Computed values

With GGA-PBEsol, we obtain for La2PtCuC in P4/mmm a bulk modulus B_0 of 97 GPa.